DFT results

Within PBE, C54 TiSi2 (Fddd) (-2.4% uniaxial strain along [010]) (remark: doubtful: the average over energy may be far from the value at the Fermi level itself, and can even change the other way) is found to have a near-Fermi-level density of states (DOS, window half-width ≈ 0.2 eV) of 0.368 states/eV per atom.

Within PBEsol, TiNbO4 (Cmmm) is found to have a near-Fermi-level density of states (DOS, window half-width ≈ 0.2 eV) of 0.572 states/eV per atom.

In₅Ga₃Te₈ (C2) was studied in PET-OMAD-S (machine-learned potential), where its Voigt–Reuss–Hill shear modulus equals 15.17 GPa and its aggregate Young's modulus Y (VRH) equals 37.35 GPa.

A free-standing 2D crystal of Mo₃Se₅S was studied in PBE, where its ΔH_f equals -0.72 eV atom⁻¹.

Within PET-OMat-S (machine-learned potential), Hf₂VC₃ (I4/mmm) (remark: without LO-TO splitting) is found to have a top zone-centre optical mode of 745 cm^-1.

Within PBE, Sr2HfZrO6 (Pmm2) (remark: doubtful: it includes the strain energy of another functional's geometry) is found to have a ΔH_f of -3.33 eV atom⁻¹.

Within LDA, a sheet of HfVS4 (+1.6% uniaxial strain in its plane, at right angles to a shortest lattice vector, other dimensions held) is found to have a near-Fermi-level density of states (DOS, window half-width ≈ 0.2 eV) of 0.531 states/eV per atom, a spin polarization near the Fermi level of 64.82 % and a max. atomic spin moment m_s of 0.835 μ_B.

Within PBE, SnGe7Si2 (R3m) (remark: doubtful) is found to have a near-Fermi-level density of states (DOS, window half-width ≈ 0.2 eV) of 0.045 states/eV per atom.

ThFe₂ (Fd-3m) was studied in PBEsol, where its lowest zone-center optical phonon frequency (negative if imaginary) equals 110.0 cm^-1.

MgCd₂ZnSe₄ (Pm) was studied in PBE, where its V/N equals 27.5 A^3/atom.

Within PBE+D3, In₃GaO₆ (R3) ((0001) biaxial strain, ε = +1.5%) (remark: doubtful) is found to have a hole effective mass (harmonic mean over directions) of 2.735 m_e.

Within PBE, SnSi3 (P-4m2) (+1% biaxial strain in the (110) plane) is found to have a V/N of 24.2 A^3/atom.

W₂MoO₉ (Cmmm) ((010) biaxial strain, ε = +1%) was studied in vdW-DF-cx, where its V/N equals 15.4 A^3/atom.

KAs₂ (Fd-3m) was studied in optB88-vdW, where its V/N equals 25.1 A^3/atom.

GeMo₃C₃Sn (P3m1) (at p = 5 GPa) was studied in PBE, where its V/N equals 15.1 A^3/atom.

Within PET-OMat-S (machine-learned potential), CuAlSiSe4 (I-4) (+3% biaxial strain in the (001) plane) is found to have a strain energy of 7.507 meV atom⁻¹ and a mean in-plane stress σ_∥ (positive = tensile) of 1.618 GPa.

Within LDA, germanium disulphide (GeS₂) (I-42d) (at the lattice parameters of SiS₂) (remark: without LO-TO splitting) is found to have a top zone-centre optical mode of 419 cm^-1.

Within PBEsol, NbW₂CN₂ (P-6m2) ((0001) biaxial strain, ε = -0.8%) is found to have a length of lattice vector a of 2.875 Å, a c-axis lattice parameter of 8.547 Å, a crystallographic density D_x of 13.59 g/cm³, an average nearest-neighbour interatomic distance of 2.179 Å, a minimum distance from W to its nearest neighbors of 2.170 Å and a maximum distance from W to its first-shell neighbors of 2.175 Å.

S phase (MgCuAl₂) was studied in PBE, where its near-Fermi-level density of states (DOS, window half-width ≈ 0.2 eV) equals 0.275 states/eV per atom.

Within PBE+D4, BaInO₂I (Cmcm) is found to have a B_0 of 34 GPa.

PbCdTe2 (R-3m) was studied in revPBE, where its ΔH_f equals -0.36 eV atom⁻¹.

Mo2As2O (R-3m) was studied in PBEsol, where its computed band gap equals 0.00 eV.

GeSiO₄ (C222₁) (sheared by +2.4% between the [010] and [100] axes) was studied in HSE06@PBE, where its computed band gap equals 5.94 eV.

Within PBEsol, GeCO₄ (Cc) (at the lattice parameters of SiCO₄) (remark: doubtful) is found to have a Ge-site bond length averaged over the 4 nearest neighbours of 1.762 Å.